First-principles data

Calculations on F in an interstitial position paired with a vanadium-for-Si substitution in 4H-SiC (4H polytype, charge +1, spin 1/2, on the quasi-cubic site of Si, about C1 symmetry, nucleus: Si with 4 C at 1.87 to 1.89 Å, 3.22 Å from the atom with the most spin) with HSE06 hybrid DFT (remark: the isotropic part lacks core polarization) yield a ²⁹Si isotropic hf coupling (Axx + Ayy + Azz)/3 of -9.76 MHz and an axial component b of the ²⁹Si hyperfine tensor (A∥ = a + 2b) of -0.58 MHz.